Computed values

Ba₃Se₂Br₂ (C2/m, monoclinic)
functional: r2SCAN+rVV10 shifted to the HSE06 gap
photon energy at which the direct absorption coefficient reaches 1 μm⁻¹: 3.70 eV
theoretical offset of the absorption onset above the band gap: 0.22 eV
photon energy at which the direct absorption coefficient reaches 10 μm⁻¹: 4.23 eV
absorption coefficient at 589 nm from direct transitions: 0.00 per μm
maximum theoretical PV efficiency for a 0.5-micrometer-thick absorber (direct absorption only): 0.5 %

SrCa₂Si₃O₉ (P1̄, triclinic)
functional: r2SCAN shifted to the HSE06 gap
photon energy at which the direct absorption coefficient reaches 1 μm⁻¹: 7.24 eV
theoretical offset of the absorption onset above the band gap: 0.78 eV
photon energy at which the direct absorption coefficient reaches 10 μm⁻¹: 8.22 eV
absorption coefficient at 589 nm from direct transitions: 0.00 per μm
maximum theoretical PV efficiency for a 0.5-micrometer-thick absorber (direct absorption only): 0.0 %

Rb2CoMnBr6 (P-1)
functional: r2SCAN+U+rVV10 shifted to the HSE06 gap
photon energy at which the direct absorption coefficient reaches 1 μm⁻¹: 3.57 eV
theoretical offset of the absorption onset above the band gap: 0.25 eV
photon energy at which the direct absorption coefficient reaches 10 μm⁻¹: 3.97 eV
absorption coefficient at 589 nm from direct transitions: 0.00 per μm
maximum theoretical PV efficiency for a 0.5-micrometer-thick absorber (direct absorption only): 1.0 %

Pb₄(BO₃)₂(SO₄) (P2₁/c, monoclinic)
functional: r2SCAN shifted to the HSE06 gap
photon energy at which the direct absorption coefficient reaches 1 μm⁻¹: 4.51 eV
theoretical offset of the absorption onset above the band gap: 0.30 eV
photon energy at which the direct absorption coefficient reaches 10 μm⁻¹: 5.02 eV
absorption coefficient at 589 nm from direct transitions: 0.00 per μm
maximum theoretical PV efficiency for a 0.5-micrometer-thick absorber (direct absorption only): 0.0 %

RaCuCmO₂(BO₃) (P4bm, tetragonal)
functional: r2SCAN shifted to the HSE06 gap
photon energy at which the direct absorption coefficient reaches 1 μm⁻¹: 3.43 eV
theoretical offset of the absorption onset above the band gap: 0.74 eV
photon energy at which the direct absorption coefficient reaches 10 μm⁻¹: 3.52 eV
absorption coefficient at 589 nm from direct transitions: 0.00 per μm
maximum theoretical PV efficiency for a 0.5-micrometer-thick absorber (direct absorption only): 1.5 %

NH₄B₅O₆(OH)₄·2H₂O (Aea2, orthorhombic)
functional: r2SCAN+rVV10 shifted to the HSE06 gap
photon energy at which the direct absorption coefficient reaches 1 μm⁻¹: 8.23 eV
theoretical offset of the absorption onset above the band gap: 0.69 eV
photon energy at which the direct absorption coefficient reaches 10 μm⁻¹: 9.50 eV
absorption coefficient at 589 nm from direct transitions: 0.00 per μm
maximum theoretical PV efficiency for a 0.5-micrometer-thick absorber (direct absorption only): 0.0 %

Li2CeTeO6 (R-3)
functional: r2SCAN shifted to the HSE06 gap
photon energy at which the direct absorption coefficient reaches 1 μm⁻¹: 3.75 eV
theoretical offset of the absorption onset above the band gap: 0.15 eV
photon energy at which the direct absorption coefficient reaches 10 μm⁻¹: 4.02 eV
absorption coefficient at 589 nm from direct transitions: 0.00 per μm
maximum theoretical PV efficiency for a 0.5-micrometer-thick absorber (direct absorption only): 0.4 %

K₆Na₂MnW₆O₂₄·12H₂O (R3̄m, rhombohedral)
functional: r2SCAN+U shifted to the HSE06 gap
photon energy at which the direct absorption coefficient reaches 1 μm⁻¹: 4.03 eV
theoretical offset of the absorption onset above the band gap: 0.02 eV
photon energy at which the direct absorption coefficient reaches 10 μm⁻¹: 4.05 eV
absorption coefficient at 589 nm from direct transitions: 0.00 per μm
maximum theoretical PV efficiency for a 0.5-micrometer-thick absorber (direct absorption only): 0.0 %

C9H10N4O (P-1)
functional: r2SCAN+rVV10 shifted to the HSE06 gap
photon energy at which the direct absorption coefficient reaches 1 μm⁻¹: 4.56 eV
theoretical offset of the absorption onset above the band gap: 0.08 eV
photon energy at which the direct absorption coefficient reaches 10 μm⁻¹: 4.63 eV
absorption coefficient at 589 nm from direct transitions: 0.00 per μm
maximum theoretical PV efficiency for a 0.5-micrometer-thick absorber (direct absorption only): 0.0 %

SrPbCdO₂Br₂ (Cm, monoclinic)
functional: r2SCAN shifted to the HSE06 gap
photon energy at which the direct absorption coefficient reaches 1 μm⁻¹: 3.88 eV
theoretical offset of the absorption onset above the band gap: 0.03 eV
photon energy at which the direct absorption coefficient reaches 10 μm⁻¹: 4.52 eV
absorption coefficient at 589 nm from direct transitions: 0.00 per μm
maximum theoretical PV efficiency for a 0.5-micrometer-thick absorber (direct absorption only): 0.1 %

barium zinc diphosphate (BaZnP₂O₇) (P1̄, triclinic)
functional: r2SCAN shifted to the HSE06 gap
photon energy at which the direct absorption coefficient reaches 1 μm⁻¹: 7.29 eV
theoretical offset of the absorption onset above the band gap: 0.78 eV
photon energy at which the direct absorption coefficient reaches 10 μm⁻¹: 8.02 eV
absorption coefficient at 589 nm from direct transitions: 0.00 per μm
maximum theoretical PV efficiency for a 0.5-micrometer-thick absorber (direct absorption only): 0.0 %

LiMnGe₂O₆ (C2/c, monoclinic)
functional: r2SCAN+U shifted to the HSE06 gap
photon energy at which the direct absorption coefficient reaches 1 μm⁻¹: 3.61 eV
theoretical offset of the absorption onset above the band gap: 0.30 eV
photon energy at which the direct absorption coefficient reaches 10 μm⁻¹: 4.70 eV
absorption coefficient at 589 nm from direct transitions: 0.00 per μm
maximum theoretical PV efficiency for a 0.5-micrometer-thick absorber (direct absorption only): 0.8 %

Sr3Lu4O9 (R3)
functional: r2SCAN shifted to the HSE06 gap
photon energy at which the direct absorption coefficient reaches 1 μm⁻¹: 5.06 eV
theoretical offset of the absorption onset above the band gap: 0.10 eV
photon energy at which the direct absorption coefficient reaches 10 μm⁻¹: 6.02 eV
absorption coefficient at 589 nm from direct transitions: 0.00 per μm
maximum theoretical PV efficiency for a 0.5-micrometer-thick absorber (direct absorption only): 0.0 %

CoFe₂F₈ (I4̄2m, tetragonal)
functional: r2SCAN+U shifted to the HSE06 gap
photon energy at which the direct absorption coefficient reaches 1 μm⁻¹: 3.46 eV
theoretical offset of the absorption onset above the band gap: 0.11 eV
photon energy at which the direct absorption coefficient reaches 10 μm⁻¹: 4.66 eV
absorption coefficient at 589 nm from direct transitions: 0.00 per μm
maximum theoretical PV efficiency for a 0.5-micrometer-thick absorber (direct absorption only): 0.8 %

C10H14Cu2I2N4Se2 (P21/c)
functional: r2SCAN+rVV10 shifted to the HSE06 gap
photon energy at which the direct absorption coefficient reaches 1 μm⁻¹: 3.56 eV
theoretical offset of the absorption onset above the band gap: 0.01 eV
photon energy at which the direct absorption coefficient reaches 10 μm⁻¹: 3.63 eV
absorption coefficient at 589 nm from direct transitions: 0.00 per μm
maximum theoretical PV efficiency for a 0.5-micrometer-thick absorber (direct absorption only): 1.0 %

AgCuFeF₆ (C2/c, monoclinic)
functional: r2SCAN+U shifted to the HSE06 gap
photon energy at which the direct absorption coefficient reaches 1 μm⁻¹: 3.14 eV
theoretical offset of the absorption onset above the band gap: 0.00 eV
photon energy at which the direct absorption coefficient reaches 10 μm⁻¹: 3.24 eV
absorption coefficient at 589 nm from direct transitions: 0.00 per μm
maximum theoretical PV efficiency for a 0.5-micrometer-thick absorber (direct absorption only): 2.9 %

Ca2BiTaO6 (R-3)
functional: r2SCAN shifted to the HSE06 gap
photon energy at which the direct absorption coefficient reaches 1 μm⁻¹: 3.69 eV
theoretical offset of the absorption onset above the band gap: 0.26 eV
photon energy at which the direct absorption coefficient reaches 10 μm⁻¹: 3.93 eV
absorption coefficient at 589 nm from direct transitions: 0.00 per μm
maximum theoretical PV efficiency for a 0.5-micrometer-thick absorber (direct absorption only): 0.9 %

Pb₂V₃O₉ (P1, triclinic)
functional: r2SCAN+U shifted to the HSE06 gap
photon energy at which the direct absorption coefficient reaches 1 μm⁻¹: 3.70 eV
theoretical offset of the absorption onset above the band gap: 0.68 eV
photon energy at which the direct absorption coefficient reaches 10 μm⁻¹: 4.86 eV
absorption coefficient at 589 nm from direct transitions: 0.00 per μm
maximum theoretical PV efficiency for a 0.5-micrometer-thick absorber (direct absorption only): 1.4 %

GdVO4 (I41/amd)
functional: r2SCAN shifted to the HSE06 gap
photon energy at which the direct absorption coefficient reaches 1 μm⁻¹: 4.77 eV
theoretical offset of the absorption onset above the band gap: 0.25 eV
photon energy at which the direct absorption coefficient reaches 10 μm⁻¹: 5.20 eV
absorption coefficient at 589 nm from direct transitions: 0.00 per μm
maximum theoretical PV efficiency for a 0.5-micrometer-thick absorber (direct absorption only): 0.0 %

Al2SnOCl6 (P21/c)
functional: r2SCAN+rVV10 shifted to the HSE06 gap
photon energy at which the direct absorption coefficient reaches 1 μm⁻¹: 4.98 eV
theoretical offset of the absorption onset above the band gap: 0.05 eV
photon energy at which the direct absorption coefficient reaches 10 μm⁻¹: 5.22 eV
absorption coefficient at 589 nm from direct transitions: 0.00 per μm
maximum theoretical PV efficiency for a 0.5-micrometer-thick absorber (direct absorption only): 0.0 %

Mg₂MnSnO₆ (R3, rhombohedral)
functional: r2SCAN+U shifted to the HSE06 gap
photon energy at which the direct absorption coefficient reaches 1 μm⁻¹: 3.62 eV
theoretical offset of the absorption onset above the band gap: 0.24 eV
photon energy at which the direct absorption coefficient reaches 10 μm⁻¹: 3.79 eV
absorption coefficient at 589 nm from direct transitions: 0.00 per μm
maximum theoretical PV efficiency for a 0.5-micrometer-thick absorber (direct absorption only): 0.7 %

cesium magnesium triiodide (CsMgI₃) (P6₃/mmc, hexagonal)
functional: r2SCAN+rVV10 shifted to the HSE06 gap
photon energy at which the direct absorption coefficient reaches 1 μm⁻¹: 4.74 eV
theoretical offset of the absorption onset above the band gap: 0.69 eV
photon energy at which the direct absorption coefficient reaches 10 μm⁻¹: 5.57 eV
absorption coefficient at 589 nm from direct transitions: 0.00 per μm
maximum theoretical PV efficiency for a 0.5-micrometer-thick absorber (direct absorption only): 0.0 %

silver tetrafluoroaurate (AgAuF₄) (Fddd, orthorhombic)
functional: r2SCAN shifted to the HSE06 gap
photon energy at which the direct absorption coefficient reaches 1 μm⁻¹: 3.16 eV
theoretical offset of the absorption onset above the band gap: 0.06 eV
photon energy at which the direct absorption coefficient reaches 10 μm⁻¹: 3.30 eV
absorption coefficient at 589 nm from direct transitions: 0.00 per μm
maximum theoretical PV efficiency for a 0.5-micrometer-thick absorber (direct absorption only): 3.1 %

NaBiCu₂O₄ (P4/nmm, tetragonal)
functional: r2SCAN shifted to the HSE06 gap
photon energy at which the direct absorption coefficient reaches 1 μm⁻¹: 2.87 eV
theoretical offset of the absorption onset above the band gap: 0.17 eV
photon energy at which the direct absorption coefficient reaches 10 μm⁻¹: 2.87 eV
absorption coefficient at 589 nm from direct transitions: 0.00 per μm
maximum theoretical PV efficiency for a 0.5-micrometer-thick absorber (direct absorption only): 5.7 %

LiNpClF₄ (C2/m, monoclinic)
functional: r2SCAN shifted to the HSE06 gap
photon energy at which the direct absorption coefficient reaches 1 μm⁻¹: 3.85 eV
theoretical offset of the absorption onset above the band gap: 0.25 eV
photon energy at which the direct absorption coefficient reaches 10 μm⁻¹: 5.66 eV
absorption coefficient at 589 nm from direct transitions: 0.00 per μm
maximum theoretical PV efficiency for a 0.5-micrometer-thick absorber (direct absorption only): 0.3 %

Cs₂SrCuCl₆ (I4/mmm, tetragonal)
functional: r2SCAN+rVV10 shifted to the HSE06 gap
photon energy at which the direct absorption coefficient reaches 1 μm⁻¹: 2.96 eV
theoretical offset of the absorption onset above the band gap: 0.03 eV
photon energy at which the direct absorption coefficient reaches 10 μm⁻¹: 3.44 eV
absorption coefficient at 589 nm from direct transitions: 0.00 per μm
maximum theoretical PV efficiency for a 0.5-micrometer-thick absorber (direct absorption only): 2.5 %

NaLiH₂ (R3̄m, rhombohedral)
functional: r2SCAN shifted to the HSE06 gap
photon energy at which the direct absorption coefficient reaches 1 μm⁻¹: 5.22 eV
theoretical offset of the absorption onset above the band gap: 0.07 eV
photon energy at which the direct absorption coefficient reaches 10 μm⁻¹: 5.23 eV
absorption coefficient at 589 nm from direct transitions: 0.00 per μm
maximum theoretical PV efficiency for a 0.5-micrometer-thick absorber (direct absorption only): 0.0 %

BaPbAl₄O₈ (Imm2, orthorhombic)
functional: r2SCAN shifted to the HSE06 gap with spin–orbit coupling
photon energy at which the direct absorption coefficient reaches 1 μm⁻¹: 5.18 eV
theoretical offset of the absorption onset above the band gap: 0.02 eV
photon energy at which the direct absorption coefficient reaches 10 μm⁻¹: 5.19 eV
absorption coefficient at 589 nm from direct transitions: 0.00 per μm
maximum theoretical PV efficiency for a 0.5-micrometer-thick absorber (direct absorption only): 0.0 %

BaTh(PO₄)₂ (C2/c, monoclinic)
functional: r2SCAN shifted to the HSE06 gap
photon energy at which the direct absorption coefficient reaches 1 μm⁻¹: 7.57 eV
theoretical offset of the absorption onset above the band gap: 0.08 eV
photon energy at which the direct absorption coefficient reaches 10 μm⁻¹: 7.72 eV
absorption coefficient at 589 nm from direct transitions: 0.00 per μm
maximum theoretical PV efficiency for a 0.5-micrometer-thick absorber (direct absorption only): 0.0 %

barium aluminum sulfide (BaAl₂S₄) (I422, tetragonal)
functional: r2SCAN+rVV10 shifted to the HSE06 gap
photon energy at which the direct absorption coefficient reaches 1 μm⁻¹: 5.03 eV
theoretical offset of the absorption onset above the band gap: 0.10 eV
photon energy at which the direct absorption coefficient reaches 10 μm⁻¹: 5.83 eV
absorption coefficient at 589 nm from direct transitions: 0.00 per μm
maximum theoretical PV efficiency for a 0.5-micrometer-thick absorber (direct absorption only): 0.0 %

Rb₂Ag₂ZrSeS₃ (P1, triclinic)
functional: r2SCAN+rVV10 shifted to the HSE06 gap
photon energy at which the direct absorption coefficient reaches 1 μm⁻¹: 3.33 eV
theoretical offset of the absorption onset above the band gap: 0.48 eV
photon energy at which the direct absorption coefficient reaches 10 μm⁻¹: 3.71 eV
absorption coefficient at 589 nm from direct transitions: 0.00 per μm
maximum theoretical PV efficiency for a 0.5-micrometer-thick absorber (direct absorption only): 1.7 %

MgMnF₄ (C2/c, monoclinic)
functional: r2SCAN+U shifted to the HSE06 gap
photon energy at which the direct absorption coefficient reaches 1 μm⁻¹: 6.96 eV
theoretical offset of the absorption onset above the band gap: 1.37 eV
photon energy at which the direct absorption coefficient reaches 10 μm⁻¹: 8.79 eV
absorption coefficient at 589 nm from direct transitions: 0.00 per μm
maximum theoretical PV efficiency for a 0.5-micrometer-thick absorber (direct absorption only): 0.0 %